- trigonal ordered Rb0.5Li2.5Bi in No. 156: HSE06 mean atomic volume 27.3 Å3/atom
- orthorhombic Ru2Ir2Co in No. 71: HSE06 (remark: doubtful) mean atomic volume 13.5 Å3/atom
- trigonal Ti2SSe2Te in No. 156: HSE06+D3(BJ) mean atomic volume 20.7 Å3/atom
- tetragonal In7PSb6 in No. 119: PET-OMAD-S (machine-learned potential) mean atomic volume 33.1 Å3/atom